Simulation summary

| Crystal | System | Functional | Remark | (0/+1) charge transition level below the CBM [eV] | (−1/0) charge transition level below the CBM [eV] | (−1/+1) charge transition level above the VBM [eV] | (0/+1) charge transition level above the VBM [eV] | (−1/0) charge transition level above the VBM [eV] |
|---|---|---|---|---|---|---|---|---|
| N on O's site in amorphous InGaZnO4 | at an O site originally bonded to Zn at 1.91 Å, In at 2.09 Å, In at 2.18 Å, In at 2.27 Å | HSE06 (relaxed in HSE06) | a learned potential made the glass; not checked against measurements, and a related check on crystals missed; one site in one model | 1.78 | 1.25 | 1.22 | 0.96 | 1.48 |